DFT results

Formula	Symmetry	Case	Functional	Remark	Result
the gas-phase dissociative electron attachment e⁻ + InBr3(PMe3) → InBr2(PMe3)⁻ + Br	-	-	B2GP-PLYP-D3(BJ)//ωB97X-D3(BJ)	not checked against measurements	thermochemical onset at 0 K 0.91 eV
neutral Si–O bond hydrolysis in Si(OH)F2–OSi(OH)3 (SiO2 cluster model) in water	-	+3 explicit H2O, pure H2O, associative	ωB97M-V/C-PCM//B3LYP-D4	this method missed its lab check; the change with temperature is unreliable	log10 of the Eyring rate constant per bond (s⁻¹) in pure water at 80 °C 5.3; log10 of the Eyring rate constant per bond (s⁻¹) in pure water at 160 °C 4.8
BCl3 adsorbed on bare α-Al2O3(0001)	-	coverage 0.73 per nm², reacted: split into BCl2 (on Al and O) and Cl (on Al), 1 B-Cl bond opened	HSE06-D3//r²SCAN+rVV10	not checked against measurements; other products may be lower	adsorption energy with surface reaction, referenced to the gas-phase molecule (exothermic negative) -2.97 eV
gaseous RuOBr	-	name: bromooxoruthenium	r²SCAN-D4//ωB97X-D3(BJ)	not checked against measurements; a ground state's spin is unsure; an electronic state is unsure; lacks the spin-orbit correction	ionisation energy (vertical) 9.26 eV
Ta4N3	I4/mmm	Ni_N, ordered alloy, lowest-energy inequivalent site, rich limits from the pure elements or spontaneous vacancy formation, competing phases ignored	RPBE on r²SCAN geometries	not checked against measurements	defect formation energy of dissolved Ni, Ta-rich chemical potentials, bulk Ni reference 2.71 eV; defect formation energy of dissolved Ni, N-rich chemical potentials, bulk Ni reference 2.82 eV
gaseous RuCpH(CO)2	-	name: dicarbonyl(cyclopentadienyl)hydridoruthenium	ωB97M-V//ωB97X-D3(BJ)	-	Ru 4d weight in the hole orbital created by vertical ionization 50 %; C 2p weight in the hole orbital created by vertical ionization 33 %; O 2p weight in the hole orbital created by vertical ionization 11 %; √⟨r²⟩ of the orbital emptied upon vertical ionization 1.8 Å
CH3C(CH3)C(CH3)CH3(a) → CH3C(CH2)C(CH3)CH3(a) + H(a) on the Ru(10-11) facet	-	-	rev-vdW-DF2	not checked against measurements	energy change of the surface reaction, each species adsorbed on its own -0.60 eV
perovskite LaScO3	-	(110) film at +2% biaxial strain, space group Pnma	PBEsol	not checked against measurements	ΔE_strain relative to the unstrained structure 26.3 meV per formula unit; mean in-plane stress (positive for tension) 3.7 GPa